{"compound": "NbCuSiSb", "space_group": "P4/nmm", "method": "r2SCAN+rVV10", "formation energy per atom [eV per atom]": -0.2}
{"compound": "Mo3Co2BeC", "space_group": "Fd-3m", "method": "r2SCAN", "formation energy per atom [eV per atom]": -0.1}
{"compound": "Mn2Ir2Al", "space_group": "I4/mmm", "method": "r2SCAN", "bulk elastic modulus [GPa]": 171}
{"compound": "Mn2PdGa", "space_group": "I4/mmm", "method": "r2SCAN", "calculated density [g cm⁻³]": 7.98, "E_hull (compound itself excluded from the hull) [meV per atom]": 55, "crystal binding energy relative to isolated atoms [eV per atom]": 3.70, "density of states at the Fermi level [per eV per atom]": 0.44}
{"compound": "Bi3GaTe6", "space_group": "C2/m", "method": "r2SCAN+rVV10", "formation energy per atom [eV per atom]": -0.3}
{"compound": "Y3S5", "space_group": "P21/c", "method": "r2SCAN+rVV10", "calculated density [g cm⁻³]": 4.13, "E_hull (compound itself excluded from the hull) [meV per atom]": 55, "crystal binding energy relative to isolated atoms [eV per atom]": 5.78}
{"compound": "Ba6Hf3TaMoTcO18", "space_group": "Pm", "method": "r2SCAN", "E_hull (compound itself excluded from the hull) [meV per atom]": 23}
{"compound": "CoPdAu6", "space_group": "Fm-3m", "method": "PBEsol", "largest local moment [μB]": 1.84, "μ_0M [T]": 0.00, "abs(P(E_F)) [%]": 0.00, "energy advantage of parallel spin alignment over the best alternative arrangement [meV per magnetic atom]": -13}
{"compound": "LiTi2O4", "space_group": "Imma", "method": "r2SCAN+U", "formation energy per atom [eV per atom]": -3.1}
{"compound": "Li7O2", "space_group": "P21/m", "method": "r2SCAN", "calculated density [g cm⁻³]": 1.21, "E_hull (compound itself excluded from the hull) [meV per atom]": 78, "crystal binding energy relative to isolated atoms [eV per atom]": 3.10, "density of states at the Fermi level [per eV per atom]": 0.17}
{"compound": "Ba3N2", "space_group": "R-3c", "expt.": "Ba3N2 (phase not stated): formation enthalpy -90.6 kcal/mol (298 K)", "method": "r2SCAN", "formation energy per atom [eV per atom]": -0.5}
{"compound": "NiInGe", "space_group": "F-43m", "method": "r2SCAN", "formation energy per atom [eV per atom]": -0.1}
{"compound": "AsTeF", "space_group": "Cmc21", "method": "r2SCAN+rVV10", "calculated density [g cm⁻³]": 5.38, "E_hull (compound itself excluded from the hull) [meV per atom]": 127, "crystal binding energy relative to isolated atoms [eV per atom]": 3.05}
{"compound": "ordered Ta0.5Nb0.5Ir3", "space_group": "Fm-3m", "method": "r2SCAN", "formation energy per atom [eV per atom]": -0.7}
{"compound": "Be15Al4O21", "space_group": "P31m", "method": "HSE06", "cell volume per atom [Å³ per atom]": 7}
{"compound": "CuGaMoO5", "space_group": "Pca21", "method": "r2SCAN", "formation energy per atom [eV per atom]": -1.7}
{"compound": "ordered Ba0.5Ca0.5Cl2F8", "space_group": "I-4", "method": "r2SCAN+rVV10", "formation energy per atom [eV per atom]": -1.7}
{"compound": "Ag3Al7O12", "space_group": "P-31m", "method": "r2SCAN", "formation energy per atom [eV per atom]": -2.6}
{"compound": "AlZrMoS5", "space_group": "R3m", "method": "r2SCAN", "remark": "the magnetic order is undecided", "net spin moment [μB per atom]": 0.0}
{"compound": "MnNi2Ga3", "space_group": "P-3m1", "method": "r2SCAN", "largest local moment [μB]": 3.48, "μ_0M [T]": 0.00, "abs(P(E_F)) [%]": 0.00, "energy advantage of parallel spin alignment over the best alternative arrangement [meV per magnetic atom]": -16}
{"compound": "O1-CoO2", "space_group": "P-3m1", "method": "r2SCAN+U+rVV10", "bulk elastic modulus [GPa]": 78}
{"compound": "BaVSe4", "space_group": "P1", "method": "r2SCAN", "calculated density [g cm⁻³]": 5.33, "E_hull (compound itself excluded from the hull) [meV per atom]": 8, "crystal binding energy relative to isolated atoms [eV per atom]": 4.04}
{"compound": "Ho2(SO4)3", "space_group": "Pbcn", "method": "r2SCAN", "formation energy per atom [eV per atom]": -2.3}
{"compound": "Cs2NaMo3O9F3", "space_group": "R3", "method": "HSE06 with spin-orbit coupling", "calculated bandgap energy [eV]": 4.2}